Calculated properties

NaMgAlF6 (space group P21)
functional: DFT (r2SCAN)
net magnetic moment: 0.0 μB/atom

NaLi2Zn3P3 (space group R3m), gap: HSE06, wavelength: 589, thickness: 500
functional: r²SCAN with independent particles and HSE06's gap, at 589 nm
refractive index at 589 nm: 3.41
birefringence at 589 nm: 0.169